| Formula | Space group | System | Method | Result |
|---|---|---|---|---|
| rhombohedral Cd2Zn3STe4 | #160 | - | DFT-PBEsol | volume 28.5 Å³/atom |
| hexagonal TiAg5 | #189 | - | DFT-PBEsol | elastic constant C33 210.0 GPa; elastic constant C44 31.54 GPa; Drude plasma energy (mean over directions) 4.091 eV; Drude plasma energy (in the basal plane) 4.236 eV; Drude plasma energy (along c) 3.783 eV; resistivity times mean free path, ρλ (mean over directions) 11.07 10⁻¹⁶ Ω m² |
| cubic NbFeCoSi | #216 | - | DFT (LDA) | net moment 0.49 μB/atom |
| tetragonal LiHf2Ti | #123 | - | hybrid DFT (HSE06) | elastic constant C13 41.75 GPa; elastic constant C33 67.59 GPa; elastic constant C44 46.22 GPa; Poisson's ratio (Hill average) 0.204; longitudinal speed of sound in a polycrystal 3.753 km/s; transverse speed of sound in a polycrystal 2.288 km/s |
| tetragonal ZrTiSi | #139 | - | OFR2 | volume 17.3 Å³/atom |
| SnGe3C2 | P3m1 | +0.8% biaxial strain in the (0001) plane | OFR2 | density of states within about 0.2 eV of the Fermi level 0.112 states/eV per atom; energy relative to the unstrained cell 0.954 meV/atom; mean in-plane stress, positive in tension 1.704 GPa |
| monoclinic Cd4Zn2SeS3Te2 | #5 | biaxially strained by -1.5% in the (001) plane | Stillinger-Weber (force field) | volume 25.8 Å³/atom |
| trigonal ordered AlP0.5As0.5 | #156 | biaxially strained by -1.2% in the (0001) plane | hybrid DFT (HSE06) | calculated smallest direct gap 2.932 eV; energy relative to the unstrained cell 3.795 meV/atom; mean in-plane stress, positive in tension -2.353 GPa |